With HSE06, we obtain for HfO<sub>2</sub> in the tetragonal P42/nmc phase with 6.25% aluminum and 3.12% tungsten substitution on the cation sublattice (stress-free, Hf<sub>29</sub>Al<sub>2</sub>WO<sub>64</sub> SQS supercell, one configuration) (remark: not checked against measurements; the tetragonal cell is distorted, and is tetragonal only on average) a shortest edge of the pseudocubic cell of 5.046 Å, a middle edge of the pseudocubic cell of 5.083 Å and a longest edge of the pseudocubic cell of 5.238 Å.

With LDA, we obtain for Ti-substituted Hf<sub>0.25</sub>Zr<sub>0.75</sub>O<sub>2</sub> with the tetragonal P42/nmc structure and an Ti cation fraction of 3.12% (stress-free, Zr<sub>24</sub>Hf<sub>7</sub>TiO<sub>64</sub> SQS supercell, one configuration) (remark: not checked against measurements) a shortest edge of the pseudocubic cell of 5.021 Å, a middle edge of the pseudocubic cell of 5.021 Å and a longest edge of the pseudocubic cell of 5.104 Å.

Calculations on antipolar orthorhombic (Pbca) ZrO2 with Se on 1.56% of the anion sites (stress-free, Zr32O63Se cell) with r2SCAN (remark: not checked against measurements) yield a shortest edge of the pseudocubic cell of 5.070 Å, a middle edge of the pseudocubic cell of 5.113 Å and a longest edge of the pseudocubic cell of 5.293 Å.

With r2SCAN, we obtain for polar orthorhombic (Pca21) HfO<sub>2</sub> with Ba on 6.25% of the cation sites and compensating vacancies on 3.12% of the O sites (film constrained in plane to the (001) net of the polar phase, biaxially strained by +2%, own lowest-energy orientation, alloy modeled by one Hf<sub>30</sub>Ba<sub>2</sub>O<sub>62</sub> SQS) (remark: not checked against measurements) a shortest edge of the pseudocubic cell of 4.995 Å, a middle edge of the pseudocubic cell of 5.130 Å and a longest edge of the pseudocubic cell of 5.401 Å.

With r2SCAN, we obtain for Eu:HfO<sub>2</sub> in the antipolar Pbca phase, 12.5 cation% Eu, with compensating V_O on 3.12% of O sites (stress-free, Hf<sub>28</sub>Eu<sub>4</sub>O<sub>62</sub> SQS supercell, one configuration) (remark: not checked against measurements) a shortest edge of the pseudocubic cell of 5.068 Å, a middle edge of the pseudocubic cell of 5.136 Å and a longest edge of the pseudocubic cell of 5.269 Å.

With LDA, we obtain for Hf<sub>0.5</sub>Zr<sub>0.5</sub>O<sub>2</sub> in the tetragonal P42/nmc phase with 3.12% strontium and 6.25% tantalum substitution on the cation sublattice (stress-free, Zr<sub>15</sub>Hf<sub>14</sub>Ta<sub>2</sub>SrO<sub>64</sub> SQS supercell, one configuration) (remark: not checked against measurements; the tetragonal cell is distorted, and is tetragonal only on average) a shortest edge of the pseudocubic cell of 5.050 Å, a middle edge of the pseudocubic cell of 5.057 Å and a longest edge of the pseudocubic cell of 5.105 Å.

Calculations on polar orthorhombic (Pca21) HfO2 with Y on 6.25% of the cation sites and Ta on 6.25% of the cation sites (clamped to the polar phase's (001) plane at +2% biaxial strain, in its own lowest orientation, one quasi-random Hf28Y2Ta2O64 cell) with r²SCAN+rVV10 (remark: not checked against measurements) yield a shortest edge of the pseudocubic cell of 4.972 Å, a middle edge of the pseudocubic cell of 5.131 Å and a longest edge of the pseudocubic cell of 5.343 Å.

Calculations on polar orthorhombic (Pca21) HfO<sub>2</sub> with Y on 12.5% of the cation sites and compensating vacancies on 3.12% of the O sites (film constrained in plane to the (111) net of the polar phase, biaxially strained by 0%, own lowest-energy orientation, alloy modeled by one Hf<sub>28</sub>Y<sub>4</sub>O<sub>62</sub> SQS) with LDA (remark: not checked against measurements) yield a shortest edge of the pseudocubic cell of 5.023 Å, a middle edge of the pseudocubic cell of 5.069 Å and a longest edge of the pseudocubic cell of 5.181 Å.

Calculations on antipolar orthorhombic (Pbca) Hf0.25Zr0.75O2 with La on 6.25% of the cation sites and compensating vacancies on 1.56% of the O sites (stress-free, one quasi-random Zr23Hf7La2O63 cell) with r2SCAN (remark: not checked against measurements) yield a shortest edge of the pseudocubic cell of 5.065 Å, a middle edge of the pseudocubic cell of 5.135 Å and a longest edge of the pseudocubic cell of 5.290 Å.

With r2SCAN, we obtain for polar orthorhombic (Pca21) Hf<sub>0.5</sub>Zr<sub>0.5</sub>O<sub>2</sub> with Al on 6.25% of the cation sites and Ta on 6.25% of the cation sites (film constrained in plane to the (001) net of the polar phase, biaxially strained by +2%, own lowest-energy orientation, alloy modeled by one Hf<sub>14</sub>Zr<sub>14</sub>Al<sub>2</sub>Ta<sub>2</sub>O<sub>64</sub> SQS) (remark: not checked against measurements) a shortest edge of the pseudocubic cell of 4.972 Å, a middle edge of the pseudocubic cell of 5.110 Å and a longest edge of the pseudocubic cell of 5.379 Å.

Calculations on tetragonal (P42/nmc) Hf<sub>0.25</sub>Zr<sub>0.75</sub>O<sub>2</sub>:Ga with Ga at a cation-site fraction of 12.5% and compensating V_O at an O-site fraction of 3.12% (stress-free, Zr<sub>21</sub>Hf<sub>7</sub>Ga<sub>4</sub>O<sub>62</sub> SQS supercell, one configuration) with LDA (remark: not checked against measurements; the tetragonal cell is distorted, and is tetragonal only on average) yield a shortest edge of the pseudocubic cell of 5.009 Å, a middle edge of the pseudocubic cell of 5.034 Å and a longest edge of the pseudocubic cell of 5.091 Å.

Calculations on cation–anion co-doped tetragonal Hf<sub>0.5</sub>Zr<sub>0.5</sub>O<sub>2</sub> (P42/nmc) with Gd on 12.5% of cation sites and F on 6.25% of anion sites (stress-free, Hf<sub>14</sub>Zr<sub>14</sub>Gd<sub>4</sub>O<sub>60</sub>F<sub>4</sub> SQS supercell, one configuration) with LDA (remark: not checked against measurements) yield a shortest edge of the pseudocubic cell of 5.068 Å, a middle edge of the pseudocubic cell of 5.087 Å and a longest edge of the pseudocubic cell of 5.127 Å.

With r2SCAN, we obtain for polar orthorhombic (Pca21) ZrO<sub>2</sub> with Ga on 6.25% of the cation sites and compensating vacancies on 1.56% of the O sites (film constrained in plane to the (111) net of the polar phase, biaxially strained by -1%, own lowest-energy orientation, alloy modeled by one Zr<sub>30</sub>Ga<sub>2</sub>O<sub>63</sub> SQS) (remark: not checked against measurements; the best-oriented polar phase is strongly distorted) a shortest edge of the pseudocubic cell of 5.057 Å, a middle edge of the pseudocubic cell of 5.084 Å and a longest edge of the pseudocubic cell of 5.273 Å.

Calculations on La:Hf<sub>0.5</sub>Zr<sub>0.5</sub>O<sub>2</sub> in the antipolar Pbca phase, 12.5 cation% La, with compensating V_O on 3.12% of O sites (film constrained in plane to the (111) net of the polar phase, biaxially strained by -2%, own lowest-energy orientation, alloy modeled by one Hf<sub>14</sub>Zr<sub>14</sub>La<sub>4</sub>O<sub>62</sub> SQS) with LDA (remark: not checked against measurements) yield a shortest edge of the pseudocubic cell of 4.994 Å, a middle edge of the pseudocubic cell of 5.091 Å and a longest edge of the pseudocubic cell of 5.204 Å.

With PBEsol, we obtain for Sc-doped monoclinic Hf<sub>0.25</sub>Zr<sub>0.75</sub>O<sub>2</sub> (P21/c) with Sc on 12.5% of cation sites and charge-compensating vacancies on 3.12% of O sites (stress-free, Zr<sub>21</sub>Hf<sub>7</sub>Sc<sub>4</sub>O<sub>62</sub> SQS supercell, one configuration) (remark: not checked against measurements) a shortest edge of the pseudocubic cell of 5.137 Å, a middle edge of the pseudocubic cell of 5.179 Å and a longest edge of the pseudocubic cell of 5.285 Å.

Calculations on Sc:HfO<sub>2</sub> in the antipolar Pbca phase, 12.5 cation% Sc, with compensating V_O on 3.12% of O sites (film constrained in plane to the (111) net of the polar phase, biaxially strained by +2%, own lowest-energy orientation, alloy modeled by one Hf<sub>28</sub>Sc<sub>4</sub>O<sub>62</sub> SQS) with r²SCAN+rVV10 (remark: not checked against measurements) yield a shortest edge of the pseudocubic cell of 5.072 Å, a middle edge of the pseudocubic cell of 5.084 Å and a longest edge of the pseudocubic cell of 5.248 Å.